Computed values

SrGa2O4 in No. 4 by MACE-MPA-0 (machine-learned potential) → bulk modulus B 59 GPa
Ca2TlIO6 in No. 146 by DFT (PBEsol) → bulk modulus B 80 GPa
RbTlHgS2 in No. 13 by PET-OMAD-S (machine-learned potential) → bulk modulus B 10 GPa
CuAsTe in P-3m1 by DFT (PBEsol) → bulk modulus B 66 GPa
Mg2ScSn in P4/mmm by HSE06 hybrid DFT → bulk modulus B 60 GPa
Mn4Fe3Ni in P4/mmm by MACE-MPA-0 (machine-learned potential) → bulk modulus B 122 GPa
Y3Mg2In in No. 123 by PET-OMAD-S (machine-learned potential) → bulk modulus B 46 GPa
V4Rh in No. 87 by SevenNet-l3i5 (machine-learned potential) → bulk modulus B 175 GPa
VNiSi in No. 74 by DFT (PBEsol) → bulk modulus B 228 GPa
Sc3Cu2Zn in No. 123 by MACE-MPA-0 (machine-learned potential) → bulk modulus B 72 GPa
Ga4BAs4Sb in R3m by DFT (PBEsol) → bulk modulus B 70 GPa
CaLa2Zn3 in No. 123 by SevenNet-0 (machine-learned potential) → bulk modulus B 43 GPa
V2Co3 in No. 139 by PET-OMat-S (machine-learned potential) → bulk modulus B 192 GPa
Hg3S2Se in No. 44 by Stillinger-Weber (force field) → bulk modulus B 62 GPa
FeRuRhGe in No. 216 by HSE06 hybrid DFT → bulk modulus B 238 GPa
Rb3LaF6 in No. 12 by SevenNet-0 (machine-learned potential) → bulk modulus B 25 GPa